Q: What does DFT (PBE) give for BaSrTi2Te6 (P-6m2) (remark: doubtful: the cell and its end members may not have kept one structure)?
A: The mixing enthalpy with respect to P63/mmc BaTiTe₃ and P63/mmc SrTiTe₃ is 1.235 meV per atom.